Computed values

hexagonal NbNi2 [P6/mmm, no. 191], under an applied pressure of 12 GPa / r²SCAN / density of states within about 0.2 eV of the Fermi level 1.241 states/eV per atom / mean Fermi velocity 3.455 10⁵ m/s
orthorhombic Hf3ZrCN3 [Immm, no. 71] / SCAN+rVV10 / density of states within about 0.2 eV of the Fermi level 0.249 states/eV per atom
VMo4 [R-3m] / r2SCAN-L / density of states within about 0.2 eV of the Fermi level 0.535 states/eV per atom
Au3Cd [Pm-3m] / MS-B86bl / density of states within about 0.2 eV of the Fermi level 0.311 states/eV per atom
orthorhombic VBiTe [Pmn2_1, no. 31] / HSE (remark: not the ground state) / density of states within about 0.2 eV of the Fermi level 0.305 states/eV per atom / spin polarisation near the Fermi level 64.65 % / largest spin moment on one atom 2.667 μB
Y3GaSe2 [Immm] / HSE / density of states within about 0.2 eV of the Fermi level 0.162 states/eV per atom / shear modulus (Hill average) 46.78 GPa / Young's modulus (Hill average) 115.4 GPa / Poisson's ratio (Hill average) 0.233 / longitudinal speed of sound in a polycrystal 4.909 km/s / transverse speed of sound in a polycrystal 2.896 km/s
rhombohedral Al5N2As2Sb [R3m, no. 160] / HLE17 / density of states within about 0.2 eV of the Fermi level 0.098 states/eV per atom
orthorhombic Cu3S [Cmcm, no. 63] / GGA-PBEsol / density of states within about 0.2 eV of the Fermi level 0.336 states/eV per atom